Calculated properties

According to transition-state theory on rev-vdW-DF2//r2SCAN+rVV10, the reaction ethanedithiol → C2H5S2* + H* (by S-H scission, opening one of the surface's Si-N bonds; ethanedithiol = 1,2-ethanedithiol) on a-Si3N4 with 4.3 NH2/nm² and 4.3 NH/nm² (10 Pa gas pressure, 1.16 nm² cell) (remark: this method missed its lab check on sticking probabilities; a lower path may exist; its edge-sharing tetrahedra may be unusually reactive; one patch of a glass that a learned potential made; the slab has a lower form; with estimated vibrations) has a log10 of the rate constant of the reaction from the adsorbed state in s⁻¹ (250 °C) of 5.9.
According to transition-state theory on rev-vdW-DF2//r2SCAN+rVV10, the reaction OH* + APTES → C9H22NO3Si* + H2O (APTES = (3-aminopropyl)triethoxysilane) on amorphous SiO2 with 4.1 OH/nm² (10 Pa gas pressure, 1.45 nm² cell) (remark: this method missed its lab check on sticking probabilities; a lower path may exist; one patch of a glass that a learned potential made; the slab has a lower form; with estimated vibrations) has a log10 of the rate constant of the reaction from the adsorbed state in s⁻¹ (250 °C) of -2.9.
According to transition-state theory on optB88-vdW//r2SCAN+rVV10, the reaction [C6H6N]* + Ru(tmm)(CO)3 → [C6H6N]Ru(tmm)(CO)2* + CO (Ru(tmm)(CO)3 = tricarbonyl(trimethylenemethane)ruthenium) at a full inhibitor layer of aniline (bound by aniline → C6H6N* + ½ H2; 4.5 per nm²) on bare TiN(100) (1.78 nm² cell, gas at 10 Pa) (remark: not checked against measurements; from a constrained structure, not a true saddle; its electronic state is in doubt; with estimated vibrations) has a log10 of the rate constant of the reaction from the adsorbed state in s⁻¹ (250 °C) of -43.8.
At the transition-state theory on rev-vdW-DF2//r2SCAN+rVV10 level, the reaction Mo(cht)(CO)3 → Mo(cht)(CO)2* + CO (Mo(cht)(CO)3 = tricarbonyl(cycloheptatriene)molybdenum) at a full inhibitor layer of aniline (bound by aniline + OH* → C6H6N* + H2O; 4.5 per nm²) on amorphous Al2O3 with 7.2 OH/nm² (10 Pa gas pressure, 1.11 nm² cell) (remark: not checked against measurements; a structure isn't fully relaxed; from a constrained structure, not a true saddle; one patch of a glass that a learned potential made; other bonds change too; the slab has a lower form; with estimated vibrations) shows a log10 of the rate constant of the reaction from the adsorbed state in s⁻¹ (250 °C) of -73.9.
According to transition-state theory on ωB97M-V//r2SCAN+rVV10, the reaction O-H* + Hf(NEtMe)4 → O-Hf(NEtMe)3* + HNEtMe (Hf(NEtMe)4 = tetrakis(ethylmethylamido)hafnium) at a full inhibitor layer of butanethiol (bound by BuSH + OH* → C4H9S* + H2O; 3.3 per nm²) on amorphous HfO2 with 6.7 OH/nm² (10 Pa gas pressure, 1.19 nm² cell) (remark: not checked against measurements; from a constrained structure, not a true saddle; one patch of a glass that a learned potential made; with estimated vibrations) has a log10 of the rate constant of the reaction from the adsorbed state in s⁻¹ (250 °C) of -4.7.
According to transition-state theory on rev-vdW-DF2//r2SCAN+rVV10, the reaction [C2H3O2]* + Hf(NMe2)4 → NMe2* + [C2H3O2]Hf(NMe2)3* (Hf(NMe2)4 = tetrakis(dimethylamido)hafnium) at a full inhibitor layer of acetic acid (bound by AcOH → C2H3O2* + ½ H2; 7.4 per nm²) on W (110), bare (10 Pa gas pressure, 1.48 nm² cell) (remark: not checked against measurements; from a constrained structure, not a true saddle; with estimated vibrations) has a log10 of the rate constant of the reaction from the adsorbed state in s⁻¹ (250 °C) of -66.1.
At the transition-state theory on HSE06-D3(BJ)//r2SCAN+rVV10 level, the reaction Ru(tmm)(CO)3 → Ru(tmm)(CO)2* + CO (Ru(tmm)(CO)3 = tricarbonyl(trimethylenemethane)ruthenium) at a full inhibitor layer of acetylacetone (enol) (bound by Hacac + OH* → C5H7O2* + H2O; 3.0 per nm²) on hydroxylated monoclinic ZrO2(-111), with 4.5 bridging OH per nm² (1.33 nm² cell, gas at 10 Pa) (remark: not checked against measurements; from a constrained structure, not a true saddle; with estimated vibrations) shows a log10 of the rate constant of the reaction from the adsorbed state in s⁻¹ (250 °C) of -27.4.
According to transition-state theory on optB88-vdW//r2SCAN+rVV10, the reaction H2 → H* + H* (with one H going to the surface's O) on 0.25 ML O(hcp)/Ru(0001) in the (2×2) phase (10 Pa gas pressure, 1.01 nm² cell) (remark: r2SCAN+rVV10 missed its lab check on barriers; with estimated vibrations) has a log10 of the rate constant of the reaction from the adsorbed state in s⁻¹ (250 °C) of 1.8.
According to transition-state theory on optB88-vdW//r2SCAN+rVV10, the reaction HfCp(NMe2)3 → Hf(C5H5)(NMe2)2* + NMe2* (HfCp(NMe2)3 = (cyclopentadienyl)tris(dimethylamido)hafnium) at a full inhibitor layer of 1-hexyne (bound by BuCCH → C6H9* + ½ H2; 6.1 per nm²), less one molecule per cell, on bare Cu(111) (1.48 nm² cell, gas at 10 Pa) (remark: not checked against measurements; a surface atom is drawn up, over an unknown barrier; from a constrained structure, not a true saddle; with estimated vibrations) has a log10 of the rate constant of the reaction from the adsorbed state in s⁻¹ (250 °C) of -32.9.
At the transition-state theory on optB88-vdW//r2SCAN+rVV10 level, the reaction MoO2Br2 → MoO2Br* + Br* on amorphous WO3 with 4.1 OH per nm² (a model of tungsten's native oxide) (1.46 nm² cell, gas at 10 Pa) (remark: r2SCAN+rVV10 missed its lab check on sticking probabilities; a lower path may exist; a structure isn't fully relaxed; one patch of a glass that a learned potential made; the saddle may be that of another motion; with estimated vibrations) shows a log10 of the rate constant of the reaction from the adsorbed state in s⁻¹ (250 °C) of 9.4.